Calculated properties

With RPBE, we obtain for a neutral silver interstitial (Ag<sub>i</sub>) in chalcopyrite silver gallium sulfide (space group #122) (32 atoms/cell) a computed maximum gap around the Fermi energy of 0.908 eV and a computed ε(lowest unoccupied) − ε(highest occupied) of 0.000 eV. Experiment gives undoped AgGaS2 (I-42d) a band gap of 2.62 eV (298 K).